Computed values

Al-substituting Ag at the [001] symmetric tilt Σ5 (310) grain boundary in CsCl-type RuAl, one Al atom replaced by solute per 0.84 nm² of GB, 2.5 Å from the boundary plane; DFT (r2SCAN) (remark: not checked against measurements); ΔE_seg from a substitutional site in bulk RuAl (negative = attractive): 0.12 eV